First-principles data

Ta2NbAl9 (space group I4/mmm); PBEsol; density of states within about 0.4 eV of the Fermi level: 0.182 states/eV per atom